Calculated properties

Compound	Space group	System	Functional	Remark	Result
ordered Hf0.5Zr0.5O2	Pc, No. 7	Ag dopant on a Hf site (Ag_Hf), polar orthorhombic phase, Hf and Zr in alternate (001) planes, charge 0, spin 1/2, about C1 symmetry, nucleus: Zr with 7 O at 2.09 to 2.26 Å, 2.09 Å from the atom with the most spin	r2SCAN on HSE06 geometries	not checked against measurements	quadrupole coupling eQVzz/h of ⁹¹Zr -33.7 MHz
monoclinic ZrO2	P21/c, No. 14	Al-F pair (Al_Zr–F_i), charge -1, spin 1/2, about C1 symmetry, nucleus: Zr with 7 O at 2.09 to 2.29 Å and 1 F at 2.15 Å, 2.21 Å from the atom with the most spin	DD-PBE0 on HSE06 geometries	this charge is never the stable one	quadrupole coupling eQVzz/h of ⁹¹Zr -27.3 MHz; net spin on the atom (in its Voronoi cell) -0.014 electrons